tetragonal Ti₉ZnIn₂ (space group P4/mmm, no. 123), neutral Ti vacancy (site 4 of 4), 24-atom supercell, referenced to the pure elements by r2SCAN+SOC (remark: doubtful: it includes the strain energy of another functional's geometry) -> defect formation enthalpy ΔHf 2.1 eV
MgZn7S4Se4 (space group P1), neutral Se interstitial, 32-atom cell, from the pure elements by r2SCAN+D3(BJ) (remark: doubtful: it includes the strain energy of another functional's geometry) -> defect formation enthalpy ΔHf 1.9 eV
monoclinic Rb₂ThSnS₄ (space group P2/m, no. 10), neutral S vacancy (next to 2 Sn and 1 Th), 32-atom supercell, referenced to the pure elements by r2SCAN+SOC -> defect formation enthalpy ΔHf 3.8 eV
tetragonal La₂NiAu₃Ge₄ (space group P4̄m2, no. 115), neutral Ge vacancy (site 2 of 3), 30-atom supercell, referenced to the pure elements by r2SCAN+SOC (remark: doubtful: it includes the strain energy of another functional's geometry) -> defect formation enthalpy ΔHf 0.3 eV